Crystal	Symmetry	System	Theory	Remark	Result
Al3Cu8(100) surface	C2/m, No. 12	slab thickness = 4.0 Å	DFT (PBEsol)	-	surface energy 1.94 J/m²
Hf3Mn2S8	C2/m, No. 12	-	PET-OMat-S (machine-learned potential)	-	elastic Debye temperature 249.9 K
CoNi2Si4V2(11-20) surface	P3m1, No. 156	slab thickness = 7.5 Å	r2SCAN+rVV10	-	work function 4.49 eV
Yb2CoNi3Si4	C222	-	hybrid DFT (HSE06)	doubtful: it includes the strain energy of another functional's geometry	formation energy -0.62 eV per atom
AuCuNi2Sn4	P-3m1, No. 164	Cd on the Sn site (CdSn) (next to 3 Cu and 3 Ni), substitution level 1/16	r2SCAN+SOC	-	density of states within about 0.4 eV of the Fermi level 0.438 states/eV per atom
Al6NbTi5	Immm, No. 71	neutral O interstitial (O_i), simulation box of 36 atoms	vdW-DF3-opt2	-	density of states within about 0.4 eV of the Fermi level 0.745 states/eV per atom
PTa	I4_1md, No. 109	Mn on the Ta site (MnTa), Mn doping level: 25%	optB88-vdW	-	net spin moment of the cell 1.936 μB; largest spin moment on one atom 2.333 μB
Rh6S5SbSn6	P-1, No. 2	pair arrangement: intermediate	hybrid DFT (HSE06)	-	theoretical gap between filled and empty levels 0.000 eV
ordered CoGa0.5Al0.5(110) surface	Fm-3m, No. 225	slab thickness = 6.0 Å	DFT (r2SCAN)	doubtful: it includes the strain energy of another functional's geometry	surface energy 2.11 J/m²
Ti3Ta3V2C4	P3m1	Hf substituting for Ta (site 2 of 3), 1 in 12	r2SCAN+rVV10	doubtful: it includes the strain energy of another functional's geometry	substitution energy -0.14 eV
Hg2S3TeZn2	Pm, No. 6	Ga on the Zn site (GaZn) (site 2 of 4), substitution level 1/8	DFT (r2SCAN)	-	substitution energy 0.92 eV
BaFMgP	P4/nmm, No. 129	-	hybrid DFT (HSE06)	-	theoretical band gap 2.46 eV
PtSSe	P-3m1, No. 164	free-standing 2D crystal, 4L	rVV10	-	cleavage energy 0.49 J/m²
GaHfMgRh	F-43m, No. 216	neutral vacancy on the Ga sublattice (VGa), 32-atom supercell, referenced to the pure elements	DFT (r2SCAN)	-	formation energy 1.16 eV
Al6As4GaP3	Imm2, No. 44	neutral vacancy on the Al sublattice (VAl) (site 1 of 6), 28-atom supercell, referenced to the pure elements	DFT (PBEsol)	-	formation energy 3.95 eV
TaMoO4	Cmmm	(100) surface, 13.9 Å film	hybrid DFT (HSE06)	-	work function 4.15 eV
AgGaSr2	P2_1/m, No. 11	Na on the Sr site (NaSr) (next to 4 Ag and 3 Ga), substitution level 1/16	DFT (PBEsol)	-	density of states within about 0.4 eV of the Fermi level 0.733 states/eV per atom
Cu5Ta	-	(101) slab, ~10 Å slab cut parallel to {301} of the tetragonal parent structure, with Pt occupying the outermost Cu sites	DFT (PBEsol)	-	mean distance to the nearest neighbour 2.513 Å; height between the outermost atoms 10.27 Å; distance from a replaced site to the nearest atom of the rest of the film 2.550 Å
AlAs3BGa	Cm, No. 8	-	hybrid DFT (HSE06)	-	volume 19.5 Å³ per atom
As3Ga5InSb3	Pmm2, No. 25	neutral vacancy on the As sublattice (VAs) (site 3 of 3), 24-atom supercell, referenced to the pure elements	DFT (PBEsol)	-	formation energy 2.76 eV
As4GeSnZn2	I-4, No. 82	-	PET-MAD-S 1.6 (machine-learned potential)	-	transverse speed of sound in a polycrystal 2.578 km/s; elastic Debye temperature 295.8 K
BaVS3	Cmc21	(110) surface, 11.5 Å film	DFT (PBEsol)	-	mean distance to the nearest neighbour 2.434 Å; distance between the film's outermost nuclei 9.595 Å; shortest distance between two atoms 2.198 Å
AlInMg4Pt2	P-6m2, No. 187	-	hybrid DFT (HSE06)	-	density of states within about 0.4 eV of the Fermi level 0.250 states/eV per atom
MnRh2Zr	Fm-3m, No. 225	neutral antisite Mn on the Rh sublattice (MnRh), simulation box of 32 atoms	EV93	-	density of states within about 0.4 eV of the Fermi level 0.507 states/eV per atom; spin polarisation near the Fermi level -27.51 %; net spin moment of the cell 39.74 μB; largest spin moment on one atom 3.924 μB